Computed values

Calculations on hole carriers in BaSrMgAsP [Cmc21, #36] with HSE06 + SOC yield a highest power factor over relaxation time (300 K) of 6.7 ×10¹⁰ W/(m K² s), a highest power factor over relaxation time (600 K) of 21 ×10¹⁰ W/(m K² s) and a highest power factor over relaxation time (900 K) of 33 ×10¹⁰ W/(m K² s). Calculations on electrons in the conduction band of NaMgSb [P4/nmm, #129] with r2SCAN + SOC yield a highest power factor over relaxation time (300 K) of 10 ×10¹⁰ W/(m K² s), a highest power factor over relaxation time (600 K) of 32 ×10¹⁰ W/(m K² s) and a highest power factor over relaxation time (900 K) of 60 ×10¹⁰ W/(m K² s). With HSE06 + SOC, we obtain for electrons in the conduction band of β-YDS a highest power factor over relaxation time (with a coefficient of at least 100 microvolt per K, 600 K) of 8.2 ×10¹⁰ W/(m K² s) and a highest power factor over relaxation time (with a coefficient of at least 100 microvolt per K, 900 K) of 16 ×10¹⁰ W/(m K² s). Calculations on electrons in the conduction band of Zr2RuPdSb2 [I-42d, #122] with HSE06 + SOC yield a highest power factor over relaxation time (300 K) of 6.6 ×10¹⁰ W/(m K² s), a highest power factor over relaxation time (600 K) of 18 ×10¹⁰ W/(m K² s) and a highest power factor over relaxation time (900 K) of 32 ×10¹⁰ W/(m K² s). Calculations on electrons in the conduction band of α-potassium hydrogen fluoride [I4/mcm, #140] with r2SCAN + SOC yield a highest power factor over relaxation time (300 K) of 3.2 ×10¹⁰ W/(m K² s), a highest power factor over relaxation time (600 K) of 8.9 ×10¹⁰ W/(m K² s) and a highest power factor over relaxation time (900 K) of 16 ×10¹⁰ W/(m K² s). Calculations on electrons in Cd2Sn2Sb3As [C2] with r2SCAN + SOC (remark: The undoped crystal's own electrons and holes change the coefficient by 10 μV/K or more up to 10¹⁸ per cm³ at 300 K, up to 10¹⁸ at 600 K and up to 10¹⁹ at 900 K, and the second set's often at heavier doping and lower temperature too. Those values hang on the gap, and on giving electrons and holes the same relaxation time. r2SCAN usually makes a gap too narrow. HSE06 gives these bands a gap of 0.04 eV) yield a highest power factor over relaxation time (with a coefficient of at least 100 microvolt per K, 600 K) of 21 ×10¹⁰ W/(m K² s). Calculations on hole carriers in lithium aluminum molybdate [P-1, #2] with r2SCAN + SOC (remark: The holes are so heavy that they may hop rather than move in bands, which the calculation assumes) yield a highest power factor over relaxation time (300 K) of 8.6 ×10¹⁰ W/(m K² s), a highest power factor over relaxation time (600 K) of 11 ×10¹⁰ W/(m K² s) and a highest power factor over relaxation time (900 K) of 11 ×10¹⁰ W/(m K² s). With r2SCAN + SOC, we obtain for electrons in the conduction band of CaMg5Bi4 [P-3m1, #164] (remark: The undoped crystal's own electrons and holes change the coefficient by 10 μV/K or more up to 10¹⁹ per cm³ at 300 K, up to 10²⁰ at 600 K and up to 10²⁰ at 900 K, and the second set's often at heavier doping and lower temperature too. Those values hang on the gap, and on giving electrons and holes the same relaxation time. r2SCAN usually makes a gap too narrow. HSE06 gives these bands no gap) a highest power factor over relaxation time (300 K) of 15 ×10¹⁰ W/(m K² s), a highest power factor over relaxation time (600 K) of 28 ×10¹⁰ W/(m K² s) and a highest power factor over relaxation time (900 K) of 39 ×10¹⁰ W/(m K² s). Calculations on holes in ThPtSn [F-43m] with HSE06 + SOC yield a highest power factor over relaxation time (300 K) of 23 ×10¹⁰ W/(m K² s), a highest power factor over relaxation time (600 K) of 59 ×10¹⁰ W/(m K² s) and a highest power factor over relaxation time (900 K) of 87 ×10¹⁰ W/(m K² s). With r2SCAN + SOC, we obtain for electrons in the conduction band of BaSbO2Cl [Cmcm, #63] a highest power factor over relaxation time (300 K) of 9.8 ×10¹⁰ W/(m K² s), a highest power factor over relaxation time (600 K) of 20 ×10¹⁰ W/(m K² s) and a highest power factor over relaxation time (900 K) of 29 ×10¹⁰ W/(m K² s). Calculations on hole carriers in vanadium diphosphide [C2/m, #12] with r2SCAN + SOC (remark: The undoped crystal's own electrons and holes change the coefficient by 10 μV/K or more up to 10²¹ per cm³ at 300 K, up to 10²¹ at 600 K and up to 10²¹ at 900 K, and the second set's often at heavier doping and lower temperature too. Those values, of which some even have their sign reversed, hang on the overlap, and on giving electrons and holes the same relaxation time. r2SCAN can close a real gap. HSE06 gives these bands no gap) yield a highest power factor over relaxation time (300 K) of 4.3 ×10¹⁰ W/(m K² s), a highest power factor over relaxation time (600 K) of 12 ×10¹⁰ W/(m K² s) and a highest power factor over relaxation time (900 K) of 13 ×10¹⁰ W/(m K² s). Calculations on electrons in the conduction band of Ca4SnS5 [I4, #79] with HSE06 + SOC yield a highest power factor over relaxation time (300 K) of 59 ×10¹⁰ W/(m K² s), a highest power factor over relaxation time (600 K) of 100 ×10¹⁰ W/(m K² s) and a highest power factor over relaxation time (900 K) of 130 ×10¹⁰ W/(m K² s).